formula; symmetry; system; theory; calculated band gap [eV]
ZrPtO4; I4_1md; -; hybrid DFT (HSE06); 2.75
LuIr; P6_3/mmc; +2.4% uniaxial strain along [0001], other dimensions held; AM05; 0.00
HfIrCu; Cmcm; -0.8% biaxial strain in the (010) plane; hybrid DFT (HSE06); 0.00
Zr3Co4Ge4; Immm; -2.4% biaxial strain in the (001) plane; hybrid DFT (HSE06); 0.00